Simulation summary

## Ti–N bond scission by HF(aq) in the TiF3-NHTi(OH)3 cluster model of an oxidized Ti nitride surface, pathway with the entering group first bound to the metal, at 1 M etchant with 3 more explicit waters
ωB97M-V/C-PCM//B3LYP-D4 results
remark: this method missed its lab check; includes the metal's uptake of water; the metal may hold too few waters; forms with a further bridge, which can be much lower, were left out
ΔG_RC relative to isolated reactants (T = 25 °C): -78.3 kJ mol⁻¹
ΔG‡(TS1) vs. separated reactants (Ti–F formation + H transfer, 25 °C): -62.4 kJ mol⁻¹
relative Gibbs energy ΔG of the intermediate (bond uncleaved, incoming non-water group bound to the metal, 25 °C, separated reactants as zero): -120.5 kJ mol⁻¹
Gibbs energy at 25 °C of the second transition state, where the titanium–nitrogen bond breaks, referenced to infinitely separated reactants: -88.7 kJ mol⁻¹
free energy of the product complex with respect to the isolated reactants at 25 °C: -169.9 kJ mol⁻¹

## α-cristobalite SiO2(101) surface with 2.4 OSi(CH3)3 and 2.4 OH groups per nm², surface Si atom (bonded to O and 2 C, and to O of the adsorbate; 1.4 Å below the adsorbate-free surface's top heavy atom) beside reacted SOCl2 (turned into CH3Cl2OS (with CH3 from the slab, on Si)), adsorption density 0.61 nm⁻²
r²SCAN+rVV10 results
remark: one of several forms of this termination; other products may be lower
Si–O bond length: 1.65 angstrom
Si–C bond length: 1.85 angstrom
Si–O(ads) bond length: 1.67 angstrom

## fluorinated α-Al2O3 (0001) surface with an F coverage of 10.2 nm⁻², ligand transfer F* + Zn(CH3)2 → CH3* + ZnF(CH3), which hands CH3 to a top Al atom (originally bonded to 2 O and 2 F), 1.37 nm² slab cell
rev-vdW-DF2//r²SCAN+rVV10 results
remark: not checked against measurements; the starting site has a lower form
adsorption energy of the reactant in the initial state, negative when bound: -0.44 eV
ΔE_r from isolated reactants to desorbed products: 0.49 eV
reaction energy from the separated reactants to the adsorbed products, before desorption: -0.39 eV
desorption energy (E_des) of the gas-phase product: 0.88 eV

## rutile germania (P4_2/mnm), vanadium-on-Ge substitution, spin-polarized, total moment 0 μB at charge state +1 and 1 μB at charge state 0
HSE results
donor level (0/+1) above E_v: 0.73 eV
donor level (0/+1) below E_c: 3.04 eV

## gaseous Ni(OAc), name: (acetato)nickel
CCSD(T)//ωB97X-D3(BJ) results
remark: not checked against measurements; this method's vertical and adiabatic electronic energies are in an impossible order, so at least one is poor
electron affinity (vertical): 0.64 eV

## protonolysis reaction SiH(CH3)(NH2)2(g) + NH3(g) → SiH(NH2)3(g) + CH4(g)
PW6B95-D3(BJ)//ωB97X-D3(BJ) results
remark: the same calculation in ωB97M-V missed its lab check on activation energies
enthalpic barrier at 298 K from infinitely separated reactants along the singlet reaction path: 161.7 kJ mol⁻¹

## amorphous InGaZnO4 with 6.9 OH per nm², band of the antisymmetric C-H stretch of CH3 bonded to Sn (6 modes per cell) at the reacting site before the step O-SnMe3* + H2O → O-SnMe2(OH)* + CH4 (earlier: SnMe4 binds at O-H and loses Me as CH4), 1.2 nm² cell
GGA-PBEsol results
remark: not checked against measurements; one small patch, and a learned potential made the glass; rough, from few k-points
IR intensity per cell summed over both in-plane directions: 37 km/mol

## protonolysis reaction GeH4(g) + (CH3)2NNH2(g) → GeH3NHN(CH3)2(g) + H2(g)
ωB97M-V//ωB97X-D3(BJ) results
Eckart κ(T) for the highest transition state at T = 100 °C: 4.3
Eckart κ(T) for the highest transition state at T = 200 °C: 2.2
Eckart κ(T) for the highest transition state at T = 300 °C: 1.7
Eckart κ(T) for the highest transition state at T = 400 °C: 1.4

## Pd in place of one Mo atom 1.5 Å below the Si-terminated Mo3Si(110) surface, Pd relaxes off the site
RPBE on rescaled rev-vdW-DF2 geometries results
remark: the same calculation in rev-vdW-DF2 missed its lab check on pure metals
energy to replace one molybdenum atom with palladium using the elemental solids as reservoirs: 0.59 eV
E_seg (vs. equivalent site 4.1 Å deep, negative when this site is preferred): -0.68 eV

## non-crystalline In-Zn oxide of metal composition In:Zn = 1:5, O atom (bonded to 2 In and 2 Zn; 3.14 Å from the defect) at an O vacancy (charge 0; the missing O was bonded to 2 In and 2 Zn; nearest metals In at 1.5 Å, Zn at 2.0 Å, In at 2.5 Å, Zn at 2.5 Å and Zn at 3.3 Å)
LAK on r²SCAN geometries results
remark: such values missed their lab check; a learned potential made the glass; includes a lasting rearrangement of the glass; the sign means little, as η is near 1
¹⁷O quadrupolar coupling constant C_Q: -1.78 MHz

## amorphous multicomponent oxide with In, Ga and Zn cations in a mole ratio of 2:1:3, O atom (bonded to 4 Zn; 3.29 Å from the defect) at an O vacancy (charge +2; the missing O was bonded to 2 In and 2 Zn; nearest metals Zn at 1.8 Å, In at 2.6 Å, Zn at 2.6 Å, In at 2.7 Å and In at 3.4 Å)
LAK on r²SCAN geometries results
remark: such values missed their lab check; a learned potential made the glass; includes a lasting rearrangement of the glass
¹⁷O quadrupolar coupling constant C_Q: 2.72 MHz

## HfZrO4 (Pc), S on O's site, polar orthorhombic phase, Hf and Zr in alternate (001) planes, charge +3, spin 1/2, on the O site with 2 Hf and 1 Zr at a mean 2.11 Å, about C1 symmetry, nucleus: Hf with 6 O at 1.97 to 2.31 Å and 1 S at 2.51 Å, 2.51 Å from the atom with the most spin
PBEsol on HSE06 geometries results
remark: this charge is never the stable one
Voronoi spin population of the atom: 0.091 electrons